B3LYP-D4/C-PCM predicts that the aqueous cleavage of the Nb-O bond of NbO(OH)2-ONbO(OH)2 (a cluster model of Nb2O5) by HF2⁻ (3 further explicit waters, etchant at 1 mol/L, a path on which the metal first binds the new group) (remark: this method missed its lab check; the metal has fewer neighbors than in many solids, so may react far more easily than its film; the metal may hold too few waters; ωB97M-V's barriers on metals are below measured ones; forms with a further bridge, which can be much lower, were left out) has a Gibbs free energy increase at 25 °C between the two points that define the ωB97M-V barrier of 36.8 kJ mol⁻¹.

B3LYP-D4/C-PCM gives the aqueous-phase reaction of F⁻ with Si(SiH₃)₂F-SiH₃ (Si cluster model) that breaks the Si-Si bond (1 M etchant, 3 more waters treated explicitly, associative channel) (remark: this method missed its lab check) a Gibbs free energy increase at 25 °C between the two points that define the ωB97M-V barrier of 100.3 kJ mol⁻¹.

B3LYP-D4/C-PCM predicts that aqueous Si–O hydrolysis (cluster: SiF₃-OSiH₃, model for: SiO₂, reagent: H2O, assisting species: NH₃) (1 M etchant, 3 more waters treated explicitly, associative channel) (remark: this method missed its lab check) has a Gibbs free energy increase at 25 °C between the two points that define the ωB97M-V barrier of 62.8 kJ mol⁻¹.

B3LYP-D4/C-PCM predicts that the cleavage of the Si–Si bond in the Si cluster model Si(OH)₃-SiH₃ by H₃PO₄ in water (1 M etchant, 3 more waters treated explicitly, associative channel) (remark: this method missed its lab check) has a Gibbs free energy increase at 25 °C between the two points that define the ωB97M-V barrier of 103.4 kJ mol⁻¹.

B3LYP-D4/C-PCM gives the aqueous cleavage of the Si-N bond of SiF3-N(SiH3)2 (a cluster model of silicon nitride) by HO2⁻ (keeping its O-O bond) (3 further explicit waters, etchant at 1 mol/L, associative path) (remark: this method missed its lab check; ωB97M-V's Si-N barriers are far below those from measured etch rates) a Gibbs free energy increase at 25 °C between the two points that define the ωB97M-V barrier of 74.0 kJ mol⁻¹.

B3LYP-D4/C-PCM predicts that the aqueous-phase Si-H cleavage reaction between HCl and the Si(SiH₃)₃-H cluster representing silicon (direct mechanism with no adduct intermediate, 3 additional explicit waters, preformed etchant complex at 1 mol/L) (remark: this method missed its lab check) has a Gibbs free energy increase at 25 °C between the two points that define the ωB97M-V barrier of 108.1 kJ mol⁻¹.

B3LYP-D4/C-PCM gives Ta–O bond cleavage in TaO(OH)₂-OTaO(OH)₂ (Ta₂O₅ cluster model) by HO₂⁻ in aqueous solution with the anion's O–O bond left intact (3 additional explicit water molecules, 1 M etchant, pathway in which the metal first binds the incoming group) (remark: this method missed its lab check; rough, as its top isn't a saddle; the metal has fewer neighbors than in many solids, so may react far more easily than its film; the metal may hold too few waters; ωB97M-V's barriers on metals are below measured ones; forms with a further bridge, which can be much lower, were left out) a Gibbs free energy increase at 25 °C between the two points that define the ωB97M-V barrier of 55.1 kJ mol⁻¹.

B3LYP-D4/C-PCM gives the aqueous cleavage of the B-O bond of B(OH)2-OSi(OH)3 (a cluster model of borosilicate glass) by water (helped by HF) (3 further explicit waters, etchant at 1 mol/L, associative path) (remark: this method missed its lab check) a Gibbs free energy increase at 25 °C between the two points that define the ωB97M-V barrier of 46.6 kJ mol⁻¹.

B3LYP-D4/C-PCM predicts that the aqueous GaCl₂(H₂O)-AsH₂ + HCl reaction (Ga–As cleavage, GaAs cluster model) (via initial addition of the incoming ligand to the metal, 1 M etchant as a preformed complex, 3 added explicit waters) (remark: this method missed its lab check; the metal has fewer neighbors than in many solids, so may react far more easily than its film; the metal may hold too few waters; ωB97M-V's barriers on metals are below measured ones) has a Gibbs free energy increase at 25 °C between the two points that define the ωB97M-V barrier of 41.6 kJ mol⁻¹.

B3LYP-D4/C-PCM predicts that the aqueous reaction Si(NH₂)₃-NH₂ + HF + H₃PO₄ (Si–N cleavage, silicon nitride cluster model) (microsolvated by 3 additional H2O, c(preassociated etchant) = 1 mol/L, associative path) (remark: this method missed its lab check; ωB97M-V's Si-N barriers are far below those from measured etch rates) has a Gibbs free energy increase at 25 °C between the two points that define the ωB97M-V barrier of 108.8 kJ mol⁻¹.

B3LYP-D4/C-PCM gives the aqueous cleavage of the Ge-Si bond of GeH(GeH3)(SiH3)-SiH3 (a cluster model of SiGe) by HF2⁻ (3 further explicit waters, etchant at 1 mol/L, direct path with no adduct) (remark: this method missed its lab check; ωB97M-V's barriers for Ge and SiGe are far above those from measured etch rates) a Gibbs free energy increase at 25 °C between the two points that define the ωB97M-V barrier of 180.5 kJ mol⁻¹.

B3LYP-D4/C-PCM gives the aqueous oxidation of the Si-H bond of Si-H on the dimer of a nine-atom cage cut from Si(100) and capped with H (a cluster model of silicon) by HO2⁻ (3 additional explicit water molecules, 1 M etchant, stepwise oxidation) (remark: this method missed its lab check) a Gibbs free energy increase at 25 °C between the two points that define the ωB97M-V barrier of 80.3 kJ mol⁻¹.

B3LYP-D4/C-PCM gives Ge–Ge scission by HF in aqueous media (germanium modeled as the Ge(GeH₃)(OH)₂–GeH₃ cluster) (1 M etchant, 3 more waters treated explicitly, associative channel) (remark: this method missed its lab check; ωB97M-V's barriers for Ge and SiGe are far above those from measured etch rates) a Gibbs free energy increase at 25 °C between the two points that define the ωB97M-V barrier of 126.5 kJ mol⁻¹.

B3LYP-D4/C-PCM predicts that the aqueous Si(NH₂)₃-NHCH₃ + H₃PO₄ reaction (Si–N cleavage, SiCN cluster model) (1 M etchant, 3 more waters treated explicitly, associative channel) (remark: this method missed its lab check; probably overstates the barrier, as another protonated group would leave first; ωB97M-V's Si-N barriers are far below those from measured etch rates) has a Gibbs free energy increase at 25 °C between the two points that define the ωB97M-V barrier of 58.6 kJ mol⁻¹.

B3LYP-D4/C-PCM predicts that the aqueous cleavage of the Si-Si bond of SiH3-SiH3 (a cluster model of silicon) by H2F3⁻ (3 further explicit waters, etchant at 1 mol/L, associative path) (remark: this method missed its lab check) has a Gibbs free energy increase at 25 °C between the two points that define the ωB97M-V barrier of 110.8 kJ mol⁻¹.

B3LYP-D4/C-PCM gives the aqueous-phase hydrolysis of the Ge-O linkage by H₃O⁺ in the GeCl₃-OGeH₃ cluster representing GeO₂ (1 M etchant, 3 more waters treated explicitly, associative channel) (remark: this method missed its lab check) a Gibbs free energy increase at 25 °C between the two points that define the ωB97M-V barrier of 69.5 kJ mol⁻¹.

B3LYP-D4/C-PCM gives HF₂⁻ attack on Si(SiH₃)(SnH₃)(OH)–H (molecular model of SiGeSn) in water with rupture of the Si–H bond (microsolvated by 3 additional H2O, c(etchant) = 1 mol/L, direct path without an adduct) (remark: this method missed its lab check; a lower path may exist) a Gibbs free energy increase at 25 °C between the two points that define the ωB97M-V barrier of 128.6 kJ mol⁻¹.

B3LYP-D4/C-PCM gives Si-Si bond cleavage by aqueous OH⁻ at SiH₂-SiH₂ in the SiH₂(SiH₂)₃ ring cluster model of amorphous silicon (microsolvated by 3 additional H2O, c(etchant) = 1 mol/L, direct path without an adduct) (remark: this method missed its lab check) a Gibbs free energy increase at 25 °C between the two points that define the ωB97M-V barrier of 59.1 kJ mol⁻¹.

B3LYP-D4/C-PCM predicts that the aqueous cleavage of the Al-F bond of AlF2(H2O)3-F by F⁻ (3 additional explicit water molecules, 1 M etchant, pathway in which the metal first binds the incoming group) (remark: this method missed its lab check; ωB97M-V's barriers on metals are below measured ones) has a Gibbs free energy increase at 25 °C between the two points that define the ωB97M-V barrier of 47.5 kJ mol⁻¹.

B3LYP-D4/C-PCM gives HF₂⁻ attack on a Si(OH)₃-SnH₃ cluster representing SiGeSn with Si–Sn bond rupture in aqueous medium (1 M etchant, 3 more waters treated explicitly, associative channel) (remark: this method missed its lab check) a Gibbs free energy increase at 25 °C between the two points that define the ωB97M-V barrier of 52.8 kJ mol⁻¹.

B3LYP-D4/C-PCM predicts that the Si-N cleavage reaction in the SiN_x wet etch by aqueous HF (model cluster SiF₃-NH₂) (1 M etchant, 3 more waters treated explicitly, associative channel) (remark: this method missed its lab check; ωB97M-V's Si-N barriers are far below those from measured etch rates) has a Gibbs free energy increase at 25 °C between the two points that define the ωB97M-V barrier of 72.1 kJ mol⁻¹.

B3LYP-D4/C-PCM gives the wet-etch step in which HF and H₃O⁺ in water jointly break the Si-N bond of the SiCN cluster model Si(CH₃)(OH)₂-NHSiH₃ (microsolvated by 3 additional H2O, c(preassociated etchant) = 1 mol/L, associative path) (remark: this method missed its lab check; ωB97M-V's Si-N barriers are far below those from measured etch rates) a Gibbs free energy increase at 25 °C between the two points that define the ωB97M-V barrier of 27.9 kJ mol⁻¹.

B3LYP-D4/C-PCM gives the aqueous cleavage of the Si-Si bond of Si(OH)3-SiH3 (a cluster model of silicon) by HF2⁻ (1 further explicit water, etchant at 1 mol/L, associative path) (remark: this method missed its lab check; with so few waters the separated reactants lie too high, so the etchant seems too reactive) a Gibbs free energy increase at 25 °C between the two points that define the ωB97M-V barrier of 76.9 kJ mol⁻¹.

B3LYP-D4/C-PCM predicts that cleavage by F⁻ in water of the Si–N bond of a corner SiH-NH unit in the silicon nitride cage cluster Si₄(NH)₆ with its remaining corners capped by H (1 M etchant, 3 more waters treated explicitly, associative channel) (remark: this method missed its lab check; ωB97M-V's Si-N barriers are far below those from measured etch rates) has a Gibbs free energy increase at 25 °C between the two points that define the ωB97M-V barrier of 46.4 kJ mol⁻¹.

B3LYP-D4/C-PCM gives the aqueous cleavage of the Si-O bond of Si(CH2Cl)(OH)2-OSiH3 (a cluster model of a low-k film or a silane's monolayer) by HF2⁻ (1 M etchant, 3 more waters treated explicitly, associative channel) (remark: this method missed its lab check) a Gibbs free energy increase at 25 °C between the two points that define the ωB97M-V barrier of 66.5 kJ mol⁻¹.

B3LYP-D4/C-PCM gives the aqueous cleavage of the Si-O bond of SiH-O at a corner of the cage Si4O6, whose other corners bear H (a cluster model of hydrogen silsesquioxane) by H3PO4 (3 further explicit waters, etchant at 1 mol/L, associative path) (remark: this method missed its lab check) a Gibbs free energy increase at 25 °C between the two points that define the ωB97M-V barrier of 32.5 kJ mol⁻¹.

B3LYP-D4/C-PCM gives HF₂⁻ attack on a Ga(OH)₂(H₂O)-PH₂ cluster representing GaP with Ga–P bond rupture in aqueous medium (3 additional explicit water molecules, 1 M etchant, pathway in which the metal first binds the incoming group) (remark: this method missed its lab check; the metal has fewer neighbors than in many solids, so may react far more easily than its film; the metal may hold too few waters; ωB97M-V's barriers on metals are below measured ones) a Gibbs free energy increase at 25 °C between the two points that define the ωB97M-V barrier of 66.6 kJ mol⁻¹.

B3LYP-D4/C-PCM gives the aqueous cleavage of the Si-N bond of Si(NH2)3-NHSiH3 (a cluster model of silicon nitride) by acid hydrolysis with H3O⁺ (3 further explicit waters, etchant at 1 mol/L, associative path) (remark: this method missed its lab check; probably overstates the barrier, as another protonated group would leave first; another path, with a much lower barrier, may be taken instead; ωB97M-V's Si-N barriers are far below those from measured etch rates) a Gibbs free energy increase at 25 °C between the two points that define the ωB97M-V barrier of 66.9 kJ mol⁻¹.

B3LYP-D4/C-PCM predicts that aqueous-phase Zn–O bond scission by HBr in the Zn(OH)(H₂O)₂–OZn(OH)(H₂O)₂ cluster model of In-, Ga-, Zn- or Sn-based oxides (IGZO, ITO, etc.) (via initial addition of the incoming ligand to the metal, 1 M etchant as a preformed complex, 3 added explicit waters) (remark: this method missed its lab check; the metal has fewer neighbors than in many solids, so may react far more easily than its film; the metal may hold too few waters; ωB97M-V's barriers on metals are below measured ones; forms with a further bridge, which can be much lower, were left out) has a Gibbs free energy increase at 25 °C between the two points that define the ωB97M-V barrier of 40.4 kJ mol⁻¹.

B3LYP-D4/C-PCM predicts that the aqueous cleavage of the Y-O bond of Y(OH)2(H2O)-OSi(OH)3 (a cluster model of a silicate of Y) by water (3 further explicit waters, in pure water, hydrolysis) (remark: this method missed its lab check; the metal has fewer neighbors than in many solids, so may react far more easily than its film; the metal may hold too few waters; ωB97M-V's barriers on metals are below measured ones; forms with a further bridge, which can be much lower, were left out) has a Gibbs free energy increase at 25 °C between the two points that define the ωB97M-V barrier of 39.4 kJ mol⁻¹.

B3LYP-D4/C-PCM gives the aqueous cleavage of the Si-O bond of Si(OSiH3)2(SiH3)-OSiH3 (a cluster model of silicon's native oxide) by acid hydrolysis with H3O⁺ (1 M etchant, 3 more waters treated explicitly, associative channel) (remark: this method missed its lab check; probably too high, as the hydronium must stay beside the bond) a Gibbs free energy increase at 25 °C between the two points that define the ωB97M-V barrier of 100.7 kJ mol⁻¹.

B3LYP-D4/C-PCM gives the aqueous cleavage of the Si-N bond of Si(OPO(OH)2)(OH)2-NHSiH3 (a cluster model of nitride in phosphoric acid) by acid hydrolysis with H3O⁺ (1 M etchant, 3 more waters treated explicitly, associative channel) (remark: this method missed its lab check; ωB97M-V's Si-N barriers are far below those from measured etch rates) a Gibbs free energy increase at 25 °C between the two points that define the ωB97M-V barrier of 19.3 kJ mol⁻¹.